Crystal	Space group	Case	Method	Remark	Result	lab value
diamond cubic Si	Fd-3m	interstitial Al, in its lowest form at each charge	r2SCAN	one charge would lose its carrier to a band	trap level E_t − E_v (+2/+1) -0.04 eV; pressure coefficient of ε(+2/+1) − E_V -2 meV/GPa; shift per unit pressure of the (+2/+1) trap depth measured from the conduction band edge, E_C − E_T -16 meV/GPa	Si (Fd-3m): defect level above the valence band = 0.17 eV (for Al, interstitial Al, tetrahedral site, double donor (+/++), approximate, DLTS and EPR)
C on Se's site in free-standing monolayer 1T-ZrSe2	-	-	dielectric-dependent range-separated hybrid r2SCAN	depends on the cell's size; such values missed their lab check	trap level E_t − E_v (+2/0) 0.46 eV; trap depth E_c − E_t (+2/0) 1.37 eV; vacuum-aligned ε(+2/0) -6.04 eV; trap level E_t − E_v (0/-2) 0.75 eV; trap depth E_c − E_t (0/-2) 1.08 eV; vacuum-aligned ε(0/-2) -5.75 eV	-
GaN	-	Ge_Ga-Hᵢ complex, in its lowest form at each charge	r2SCAN	the pair may not be bound; not checked against measurements	trap level E_t − E_v (+2/0) 1.65 eV; pressure coefficient of ε(+2/0) − E_V -16 meV/GPa; shift per unit pressure of the (+2/0) trap depth measured from the conduction band edge, E_C − E_T 52 meV/GPa	-
monoclinic HfO₂	-	Moᵢ center, net spin 2 μB at charge +2 and 1 μB at charge +1, in a metastable form at charge +1	HISS	this method missed its lab check	trap level E_t − E_v (+2/+1) 4.31 eV; trap depth E_c − E_t (+2/+1) 2.26 eV	-
β-Ga₂O₃	C2/m, monoclinic	Te_O center, on the O site with 4 Ga neighbours at a mean 2.01 Å, net spin 0 μB at charge +6 and 1 μB at charge +5, in a metastable form at charge +5	r2SCAN	it has rearranged away from the named sites; the same atoms are lower as another defect; one charge is never the lowest (negative U); an unsure charge correction; this method missed its lab check	trap level E_t − E_v (+6/+5) 0.96 eV; trap depth E_c − E_t (+6/+5) 2.07 eV	-
N2 on Te's site in free-standing monolayer 2H-MoTe2	-	-	dielectric-dependent range-separated hybrid r2SCAN	such values missed their lab check	trap level E_t − E_v (+1/0) 0.65 eV; trap depth E_c − E_t (+1/0) 1.25 eV; vacuum-aligned ε(+1/0) -4.75 eV; trap level E_t − E_v (0/-1) 1.32 eV; trap depth E_c − E_t (0/-1) 0.59 eV; vacuum-aligned ε(0/-1) -4.08 eV	-
interstitial O in amorphous In-Ga-Zn-O with an In:Ga:Zn atomic ratio of 5:1:3	-	at a site where it rests at charge 0 as a peroxide ion, with O bonded to Ga at 1.87 Å, In at 2.20 Å, and O bonded to Zn at 1.98 Å, Zn at 2.07 Å	HSE06	a learned potential made the glass; not checked against measurements, and a related check on crystals missed; one site in one model	trap level E_t − E_v (0/-2) 1.62 eV	-
cubic Y₂O₃	Ia3̄, cubic	Alᵢ center	HSE06	a lower state may be missing; the carriers may be the host's own; a charge may not be stable; the host's gap may be too narrow; this method missed its lab check	trap level E_t − E_v (0/-1) 5.09 eV; trap depth E_c − E_t (0/-1) 0.56 eV	-
Sb on Sn's site in free-standing monolayer SnSe (puckered)	-	-	r2SCAN+rVV10	one charge is never the lowest in HSE06 (negative U); such values missed their lab check	trap level E_t − E_v (+1/0) 0.98 eV; trap depth E_c − E_t (+1/0) 0.40 eV; vacuum-aligned ε(+1/0) -3.67 eV; trap level E_t − E_v (0/-1) 0.80 eV; trap depth E_c − E_t (0/-1) 0.59 eV; vacuum-aligned ε(0/-1) -3.85 eV	-
monoclinic GaAl₇N₈	Cm, monoclinic	Sb_Ga center, an ordered alloy	HSE06	a charge may not be stable; the host's gap may be too narrow	trap level E_t − E_v (0/-1) 4.69 eV; trap depth E_c − E_t (0/-1) 0.54 eV; trap level E_t − E_v (-1/-2) 4.80 eV; trap depth E_c − E_t (-1/-2) 0.43 eV	-
freestanding InSe monolayer with one Se atom replaced by CO	-	-	HSE06	the same atoms are lower as another defect; such values missed their lab check	trap level E_t − E_v (-1/-2) 2.64 eV; trap depth E_c − E_t (-1/-2) -0.37 eV; vacuum-aligned ε(-1/-2) -3.80 eV	-
GaAs	-	Se_As center	HSE06 + a hydrogenic model with r2SCAN's band mass	spin-orbit coupling matters here, and is left out; this method missed its lab check	trap level E_t − E_v (+1/0) 1.36 eV; trap depth E_c − E_t (+1/0) 0.00 eV	GaAs (F-43m): defect level below the conduction band = 5.89 meV (for Se, donor, As site), defect level below the conduction band = 5.89 meV (for Se, shallow donor)
ZnTe	F-43m	interstitial Ni	G0W0@r2SCAN + r2SCAN+rVV10 relaxation energies	a lower state may be missing; spin-orbit coupling matters here, and is left out; less sure for a partly filled d or f shell; a doubtful quasiparticle; not converged with the cell's size; not checked against measurements	trap level E_t − E_v (+1/0) 1.09 eV	-
GaP	-	Hᵢ center, in its lowest form at each charge	DD-r2SCAN	not checked against measurements	trap level E_t − E_v (+1/-1) 1.31 eV; pressure coefficient of ε(+1/-1) − E_V -28 meV/GPa; shift per unit pressure of the (+1/-1) trap depth measured from the conduction band edge, E_C − E_T 10 meV/GPa	-
A-type La₂O₃	-	Sc_La center, in its lowest form at each charge	HSE06	not checked against measurements	trap level E_t − E_v (0/-1) 4.92 eV; pressure coefficient of ε(0/-1) − E_V 14 meV/GPa; shift per unit pressure of the (0/-1) trap depth measured from the conduction band edge, E_C − E_T -9 meV/GPa	-
monoclinic As₂Se₃	P2₁/c, monoclinic	Na_As center, on the 4e site with 3 Se neighbours at a mean 2.42 Å	r2SCAN+rVV10 with HSE06 band edges	a charge may not be stable	trap level E_t − E_v (+2/+1) 0.45 eV; trap depth E_c − E_t (+2/+1) 1.55 eV; trap level E_t − E_v (+1/0) 0.45 eV; trap depth E_c − E_t (+1/0) 1.55 eV	-
LiNbO3-type LiTaO₃	-	Asᵢ center	HSE06	a lower state may be missing; the host's gap is unsure; this method missed its lab check	trap level E_t − E_v (-1/-3) 4.63 eV; trap depth E_c − E_t (-1/-3) 0.86 eV	-
β-Si3N4	P63/m	As on N's site, on the N site with 3 Si neighbours at a mean 1.74 Å, net spin 0 μB at charge 0 and 1 μB at charge -1	HSE06	one charge is never the lowest (negative U)	trap level E_t − E_v (0/-1) 5.26 eV; trap depth E_c − E_t (0/-1) 0.51 eV	-
monoclinic HfZrO₄	P2₁, monoclinic	Ge_Zr center, an ordered alloy	r2SCAN with HSE06 band edges + a polaron self-interaction correction	the carriers may be the host's own; a charge may not be stable; the host's gap may be too narrow; the carriers probably lie mostly on the host's atoms	trap level E_t − E_v (+2/+1) 0.84 eV; trap depth E_c − E_t (+2/+1) 4.86 eV	-
α-Al₂O₃	R3̄c, rhombohedral	Auᵢ center, net spin 1 μB at charge +2 and 0 μB at charge +1	HISS	the same atoms are lower as another defect; it has rearranged away from the named sites; this method missed its lab check	trap level E_t − E_v (+2/+1) 3.53 eV; trap depth E_c − E_t (+2/+1) 5.92 eV	-
zinc-blende GeSi	F-43m	Co on Ge's site	HSE06	less sure for a partly filled d or f shell; a charge may not be stable; this method missed its lab check	trap level E_t − E_v (-1/-2) 0.88 eV; trap depth E_c − E_t (-1/-2) 0.22 eV	-
rhombohedral Bi₂Te₃	R3̄m, rhombohedral	Crᵢ center	r2SCAN+rVV10 with HSE06 band edges	a lower state may be missing; spin-orbit coupling matters here, and is left out; less sure for a partly filled d or f shell; a charge may not be stable; this method missed its lab check	trap level E_t − E_v (+3/+2) 0.16 eV; trap depth E_c − E_t (+3/+2) 0.68 eV	-
O interstitial in amorphous In-Zn-O (In:Zn = 1:3)	-	at a site where it rests at charge 0 as a peroxide ion, with O bonded to Zn at 1.95 Å, In at 2.21 Å, and O bonded to Zn at 1.95 Å, Zn at 2.06 Å	HSE06	a learned potential made the glass; not checked against measurements, and a related check on crystals missed; one site in one model; includes a lasting rearrangement of the glass	trap level E_t − E_v (0/-2) 1.75 eV	-
cuprite Cu₂O	-	In_Cu center	HSE06	spin-orbit coupling matters here, and is left out	trap level E_t − E_v (+1/0) 0.56 eV; trap depth E_c − E_t (+1/0) 1.47 eV	-